{"formula": "P4/nmm AgLaOS(001) on a Pmc2₁ InGaN₂(100) [wurtzite (11-20)] substrate", "xc": "r2SCAN+rVV10 with HSE06 band edges", "valence offset (film less substrate) [eV]": -0.35, "conduction offset (film less substrate) [eV]": 0.45}
{"formula": "In0.1875Ga0.8125As0.1875Sb0.8125/InP0.6875Sb0.3125 on GaSb(001)", "xc": "HSE06 with spin–orbit coupling", "hole barrier from the first layer into the second [eV]": 0.380, "computed first layer's gap [eV]": 0.344}